| compound | space group | system | theory | remark | ΔE_sub [eV] |
|---|---|---|---|---|---|
| HfTi4NbN6 | Pm | Zr substituting for Ti (site 4 of 4), 1 in 8 | PET-MAD-S 1.6 (machine-learned potential) | - | 0.2 |
| rock-salt PbSe | Fm-3m | Y substituting for Pb, 1 in 16 | PET-OMat-S (machine-learned potential) | - | -2.9 |
| Ga5Al3P5As3 | Pm | Se substituting for P (site 5 of 5), 1 in 10 | vdW-DF2 | - | 0.4 |
| SrGaAlS₄ | P4/nbm, #125 | substitutional tin on the aluminum site (SnAl), 1 in 4 | DFT (PBEsol) | - | 3.3 |
| Ga₅AlP₆ | Pmm2, #25 | substitutional nitrogen on the phosphorus site (NP) (site 1 of 4), 1 in 12 | SOGGA11 | - | 0.5 |
| D024 TiPt₃ | P6₃/mmc, #194 | substitutional molybdenum on the titanium site (MoTi) (site 1 of 2), 1 in 8 | MS-PBEl | doubtful: it includes the strain energy of another functional's geometry | 2.9 |
| 1T-zirconium ditelluride | - | substitutional lutetium on the zirconium site (LuZr), 1 in 9 | optB88-vdW | doubtful: it includes the strain energy of another functional's geometry | -0.5 |
| Au₃CuIn₂ | P4mm, #99 | substitutional lead on the indium site (PbIn) (next to 6 Au and 4 Cu), 1 in 8 | hybrid DFT (HSE06) | - | 0.7 |
| InGa₃N₂As₂ | Cmm2, #35 | substitutional carbon on the nitrogen site (CN), 1 in 8 | SevenNet-l3i5 (machine-learned potential) | - | 0.9 |
| Mo₂SeTe₃ | P2/m, #10 | substitutional phosphorus on the selenium site (PSe), 1 in 4 | r2SCAN+rVV10 | doubtful | 1.1 |
| BaIrCu | C2/m, #12 | substitutional lanthanum on the barium site (LaBa), 1 in 12 | PET-OMat-S (machine-learned potential) | - | -0.7 |
| Ca₂Rh₄GaSn₃ | C222, #21 | substitutional bismuth on the tin site (BiSn) (4-fold site), 1 in 9 | rMS-RPBEl | doubtful: it includes the strain energy of another functional's geometry | 0.8 |
| Ti₂MoC₂Si | P6₃mc, #186 | substitutional zirconium on the titanium site (ZrTi) (3-fold site), 1 in 16 | DFT (PBEsol) | - | 0.4 |
| LuPdAs | P31m | Au substituting for Pd, 1 in 9 | r2SCAN+rVV10 | - | 1.2 |
| Zr2AgSe4 | I41/amd | Au substituting for Ag, 1 in 4 | hybrid DFT (HSE06) | - | 0.5 |
| Pd₂AuGa₂ | P4/mbm, #127 | substitutional zinc on the gold site (ZnAu), 1 in 6 | DFT (PBEsol) | - | 0.1 |
| TiMo3Al12 | Cm | W substituting for Mo (site 1 of 3), 1 in 6 | DFT (PBEsol) | - | 0.6 |
| CoNiCuAl₃ | P4mm, #99 | substitutional gold on the nickel site (AuNi), 1 in 4 | SevenNet-l3i5 (machine-learned potential) | - | 1.2 |
| Al6Ge5 | R-3c | Cr substituting for Al, 1 in 24 | hybrid DFT (HSE06) | doubtful: it includes the strain energy of another functional's geometry | 1.0 |
| In₃Se₄ | R-3m, #166 | substitutional iridium on the indium site (IrIn) (6-fold site), 1 in 12 | MS0 | doubtful: it includes the strain energy of another functional's geometry | 1.3 |
| stannite Ag₂CdSnSe₄ | - | substitutional tellurium on the selenium site (TeSe), 1 in 20 | hybrid DFT (HSE06) | - | 0.3 |
| BiIn₃Se₆ | P2₁/m, #11 | substitutional tin on the indium site (SnIn) (site 2 of 3), 1 in 12 | SevenNet-0+D3(BJ) (machine-learned potential) | - | 0.3 |
| AuZnGe | F-43m, #216 | substitutional nickel on the zinc site (NiZn), 1 in 8 | PET-OMat-S (machine-learned potential) | - | 0.7 |
| LaScGa6 | P4/mmm | Hg substituting for Ga (next to 8 Ga and 4 La), 1 in 24 | hybrid DFT (HSE06) | - | 0.3 |
| TlGe3SbTe5 | Cm | Bi substituting for Te (site 3 of 5), 1 in 15 | SevenNet-l3i5 (machine-learned potential) | - | 0.8 |
| MgMoIr2 | P4/mmm | Pt substituting for Ir, 1 in 16 | DFT (r2SCAN) | - | -0.6 |
| 3R beta-CuCNS | - | substitutional iron on the copper site (FeCu), 1 in 8 | PET-OMat-S (machine-learned potential) | - | 0.7 |
| Ti4Pt4GeSi3 | I-42m | As substituting for Si (site 2 of 2), 1 in 6 | MACE-MPA-0 (machine-learned potential) | - | 0.7 |
| In₅AlP₃As₃ | P1, #1 | substitutional nitrogen on the phosphorus site (NP) (site 3 of 3), 1 in 6 | hybrid DFT (HSE06) | doubtful: it includes the strain energy of another functional's geometry | 1.2 |
| enargite Cu₃AsS₄ | - | substitutional mercury on the copper site (HgCu) (site 1 of 2), 1 in 12 | PET-OMat-S (machine-learned potential) | - | 0.8 |
| Ti₃FeAl₃Si₂ | P31m, #157 | substitutional arsenic on the silicon site (AsSi), 1 in 6 | hybrid DFT (HSE06) | - | -0.1 |
| TiCoCuAl | F-43m, #216 | substitutional nickel on the copper site (NiCu), 1 in 8 | MACE-MPA-0 (machine-learned potential) | - | -0.7 |